{"compound": "beta-PbO", "space_group": "Pbcm", "system": "Co on Pb's site, in the growth that favours it most", "method": "r2SCAN+rVV10 with HSE06 band edges", "remark": "further charges may be stable", "charge-state +3 formation energy (E_F at the VB maximum) [eV]": -0.60}
{"compound": "cotunnite-type CaH₂", "space_group": "Pnma, No. 62", "system": "Gd incorporated on the Ca sublattice (Gd_{Ca}), under the most favorable growth conditions for the defect", "method": "r2SCAN with HSE06 band edges", "remark": "further charges may be stable", "charge-state +1 formation energy (E_F at the VB maximum) [eV]": -2.60, "charge-state 0 formation energy (E_F at the VB maximum) [eV]": 1.15}